crystal; space group; theory; bulk modulus [GPa]
HfTiNi; Cmcm; r²SCAN; 143
C₁₅H₁₁N₃O₃; No. 9; r²SCAN+rVV10; 15
Mn₂TaZr; No. 123; r²SCAN; 190
Cu₂La₄Pd₅; No. 10; r²SCAN; 83
Mg₂SSe; No. 166; r²SCAN; 72
TiV; No. 6; r²SCAN; 110
HfZr2Ti; I-4m2; r²SCAN; 92
La5Co2B6; R-3m; r²SCAN; 74